Calculated properties

Calculations on Y at a Σ = 13 (431)[-111] symmetric tilt GB in body-centred cubic Mo (one solute atom per 1.01 nm²) with r2SCAN meta-GGA (remark: this method missed its lab check) yield a segregation energy from a substitutional site in bulk Mo (negative if bound) (most stable site) of -1.67 eV.
With r2SCAN meta-GGA, we obtain for an O atom (of a hydroxyl; neighbours In at 2.06 Å (which has 6 O), In at 2.12 Å (6 O); H at 0.999 Å; 1.0 Å from the defect) at interstitial H (charge -1; as a hydroxyl; nearest metals Zn at 2.6 Å, In at 2.6 Å, In at 2.9 Å, In at 2.9 Å and In at 3.0 Å) in amorphous In-Ga-Zn-O (In:Ga:Zn = 2:1:2) (remark: not checked against measurements; a learned potential made the glass; it may ionize in a larger cell; metals trap two of the electrons, and in HSE06 such forms are almost never as stable as charge +1; without the cell's charged background, about 0.2 eV higher per unit of positive charge; with the core hole its sign may differ) an initial-state O 1s binding-energy shift (relative to its element's mean in the defect-free film) of -0.44 eV and an initial-state O 1s binding-energy shift (relative to the same atom without the defect) of 0.19 eV.
Calculations on a Si vacancy with added 2 H near the interface of nitrided SiO2 on 4H-SiC(11-20) (2.2 Å into the 4H-SiC from interface 1) with r2SCAN meta-GGA (remark: one site in one model; not checked against measurements) yield a binding energy (positive if bound) relative to 2 free H atoms (charge -2 before and after) of 8.44 eV.
Calculations on an adsorbed In3 cluster on the basal plane of monolayer 1T-PtSe₂ (lowest form found, unreacted with the surface) with rev-vdW-DF2 (remark: the same calculation in r2SCAN+rVV10 missed its lab check) yield a binding energy per atom against isolated adatoms (positive if bound) of 0.03 eV, an energy to detach one atom as an isolated adatom of 0.13 eV and a binding energy per atom against free atoms (positive if bound) of 1.85 eV.
With rev-vdW-DF2, we obtain for the band of the Si-Si stretch of SiH3 bonded to Si (mixed with the motion of the slab's own bonds; 2 modes per cell) at the reacting site after the step Si2H6(g) → SiH3* + SiH3* (at two neighbouring top atoms (bare Si and bare Si)) on otherwise H-saturated Si(111) surface (1.2 nm² cell) (remark: not checked against measurements; the product may have lower forms) an infrared intensity (per cell, field normal to the surface) of 0.1 km/mol.
Calculations on titanium replacing zinc (Ti_Zn) in ZnSe (charge +2, atom: Zn with 4 Se at 2.42 to 2.58 Å, 4.1 Å from the defect) with r2SCAN meta-GGA yield a Bader charge of Zn (ground state) of 0.80 e and a change in the Bader charge of Zn (from the perfect crystal) of 0.00 e.
With DD-r2SCAN + one-dimensional multiphonon theory with HSE06 coupling, we obtain for C on Al's site in α-Al2O3 [R-3c] (net spin 0 μB at charge +1 and 1 μB at charge 0) (remark: other routes probably dominate; such values missed their lab check badly, and real capture can be far faster) a direct multiphonon capture cross-section at 300 K (electron capture at charge +1) of 2.7e-21 cm².
Calculations on wurtzite GaN with Zn on 8.33% of the cation sites and Ti on 8.33% of the cation sites ((0001) film at +2% biaxial strain, one quasi-random Ga40Zn4Ti4N48 cell, uniform polarization reversal through the layered hexagonal structure) with HSE06 on r2SCAN+rVV10 geometries (remark: not checked against measurements) yield a switching barrier of 381.1 meV per formula unit.
With rev-vdW-DF2//r2SCAN+rVV10, we obtain for the reaction Ga* + F* + SiBr4(g) → GaBr* + SiFBr3(g) at a top Ga atom (originally bonded to 3 N and 3 F) on GaN(0001) with 0.75 ML F (relative to top-layer Ga) (1.40 nm² cell) (remark: not checked against measurements; the polar slab has an unscreened field) a reaction energy of the ligand's uptake of -1.18 eV.
Calculations on yttrium replacing hafnium (Y_Hf) in ordered Hf₀.₅Zr₀.₅O₂ [Cmmm, No. 65] with DD-RSH-CAM (remark: a lower state may be missing; the carriers may be the host's own; a charge may not be stable; this method missed its lab check) yield a transition level above valence band (+1/0) of 1.02 eV.
Calculations on a Si dangling bond (backed by three Si, a centre of the Pb family) near the interface of SiO₂ on strained Si₀.₇₅Ge₀.₂₅(110), lattice-matched in-plane to Si (0.9 Å into the Si0.75Ge0.25 from interface 1, total charge 0, reaction: Si• + HCl → Si-Cl + H) with HISS (remark: one path at one site in one model; not checked against measurements) yield a reaction energy from separated reactants to separated products of 0.71 eV.
With r2SCAN meta-GGA, we obtain for beryllium replacing aluminum paired with silicon replacing aluminum (Be_Al–Si_Al) in AlAs (in its lowest form at each charge) (remark: not checked against measurements) a lowest principal value of the elastic dipole (positive if it expands the crystal) (charge 0) of -7.3 eV, a middle principal value of the elastic dipole (positive if it expands the crystal) (charge 0) of -7.3 eV and a highest principal value of the elastic dipole (positive if it expands the crystal) (charge 0) of -7.2 eV.
With r2SCAN on HSE06 geometries, we obtain for Se on O's site in β-Ga2O3 [C2/m] (charge +1, spin 1/2, on the O site with 3 Ga at a mean 1.91 Å, about C1 symmetry) (remark: this charge is never the stable one) a net spin on all the Ga atoms of 0.04 electrons, a net spin on all the O atoms of 0.43 electrons and a net spin on all the Se atoms of 0.52 electrons.
Calculations on bismuth replacing gallium (Bi_Ga) in GaAs (in its lowest form at each charge) with DD-r2SCAN yield a relaxation volume (charge 0) of 23.8 Å³, a slope of the formation energy with tensile biaxial strain in the (001) plane (charge 0) of -127 meV/% and a slope of the formation energy with tensile strain under uniaxial stress along [110] (charge 0) of -63 meV/%.
With rev-vdW-DF2, we obtain for the reaction Ru(C6H6)(tmm)* → Ru(CH2C(CH)CH2)(C6H6)* + H* on Ru(0001) precovered with 3.1 tmm per nm² (1.59 nm² cell, tmm: trimethylenemethane) (remark: this method missed its lab check on clean surfaces' barriers; it binds differently on the clean surface) an energy of the transition state less that on the clean surface, both relative to the gas of 2.73 eV.
Calculations on a Ga atom (neighbours O at 1.88, 1.90, 1.95 and 2.18 Å; H at 1.68 Å; nearest metal In at 3.14 Å; 1.68 Å from the defect) at interstitial H (charge -1; as H on metal; nearest metals Ga at 1.7 Å, In at 1.9 Å, Ga at 3.0 Å, In at 3.2 Å and In at 3.4 Å) in amorphous indium gallium oxide with an atomic In:Ga ratio of 2:1 with LAK ΔSCF on r2SCAN geometries (remark: not checked against measurements; a learned potential made the glass; the structure isn't a minimum in HSE06; usually not the lowest form at this charge; without the cell's charged background, about 0.2 eV higher per unit of positive charge) yield a core-level Ga 2p binding-energy shift (relative to its element's mean in the defect-free film) of -0.21 eV.